Compound	Space group	Functional	Result
Cl4 Pb1 Sn1	P2/m	r2SCAN+rVV10	crystallographic density Dx 4.29 g/cm³; ΔE vs. competing phases 101 meV per atom; crystal binding energy relative to isolated atoms 3.21 eV atom⁻¹
Mg1 S2 Yb1	P3m1	DFT-r2SCAN	total magnetic moment per atom 0.00 Bohr magnetons per atom